Calculated properties

r2SCAN ΔSCF on r2SCAN+rVV10 geometries gives a C atom (in a molecule with no bond to the surface; bonded to 3 H and Hf) of intact adsorbed Hf(MeCp)2Me(OMe) on (101)-oriented α-cristobalite SiO2 with a single-silanol surface concentration of 4.9 × 10¹⁴ cm⁻² (areal coverage of 0.61 per square nanometer) (remark: not checked against measurements) a core-level C 1s binding-energy shift (relative to C bonded to 3 H and Hf in gaseous Hf(MeCp)2Me(OMe)) of 0.31 eV, an initial-state part of the C 1s shift (relative to C bonded to 3 H and Hf in gaseous Hf(MeCp)2Me(OMe)) of 0.79 eV and a final-state (screening) part of the C 1s shift (relative to C bonded to 3 H and Hf in gaseous Hf(MeCp)2Me(OMe)) of -0.48 eV.